DFT results

crystal & space group & system & functional & remark & result \\
\hline
Mo$_2$WTaSe$_8$ & P$\bar{6}$m2 & point defect $\mathrm{V_{Mo}}^{0}$, 36-atom cell, from the pure elements & DFT-LDA & doubtful: it includes the strain energy of another functional's geometry & ΔE$_f$ 5.4 eV \\
InGaAlAs3 & Imm2 & (010) surface, 4.1 Å film & DFT-LDA & doubtful: it includes the strain energy of another functional's geometry & γ$_{surf}$ 0.6 J m⁻² \\
ordered W$_{0.5}$Mo$_{0.5}$Se$_2$ & Pmmn & 2D sheet, 1 layer & revPBE & - & electron affinity 3.6 eV \\
ordered Ge$_{0.9}$Sn$_{0.1}$ & R3m & point defect $\mathrm{V_{Ge}}^{0}$ (site 5 of 9), 30-atom cell, Sn-rich & GGA-PBE & doubtful: it includes the strain energy of another functional's geometry & ΔE$_f$ 1.9 eV \\
HfNb2C3 & Immm & - & GGA-PBEsol & - & heat of formation -0.8 eV atom⁻¹ \\
In$_2$Ni & I4/mcm & - & SevenNet-l3i5 (machine-learned potential) & - & average volume per atom 19 Å3/atom \\
Al$_4$RuMo & Cmmm & point defect $\mathrm{In_{Al}}$ (next to 9 Al, 2 Mo and 3 Ru), 1 in 24 & GGA-PBE & - & density of states within about 0.4 eV of the Fermi energy 0.824 states/eV per atom \\
rhombohedral BaTiO3 & R3m & La substituting for Ba, 25% La & rSCAN & doubtful & total spin magnetic moment of the cell 0.250 μ_B; largest local spin magnetic moment μ$_{spin}$ 0.056 μ_B \\
In$_3$P$_2$Sb & P3m1 & point defect $\mathrm{Te_{Sb}}$, under +2% of biaxial strain in the (0001) plane ({111} on the underlying cubic axes), 1 in 4 & GGA-PBEsol & doubtful & substitution energy E$_{sub}$ -0.2 eV \\
ordered Zr$_{0.5}$Ti$_{0.5}$S$_2$ & P$\bar{3}$m1 & point defect $\mathrm{V_{Zr}}^{0}$, 24-atom cell & PBE+D3(BJ) & doubtful: the moment doesn't fit the electron count, so bands are partly filled on this k-mesh & theoretical HOMO-LUMO energy gap ΔE$_{HL}$ 0.000 eV \\
(110)-oriented rutile GeO$_2$ surface & - & 6.3 Å film & GGA-PBEsol & - & avg. NN distance r$_{NN}$ 1.834 Å; film thickness (nucleus to nucleus) 5.900 Å; closest atom–atom distance 1.802 Å \\
(110)-oriented GaLiS$_2$ surface & I$\bar{4}$2d & 4.0 Å film & optB88-vdW & doubtful: it includes the strain energy of another functional's geometry & γ$_{surf}$ 0.5 J m⁻² \\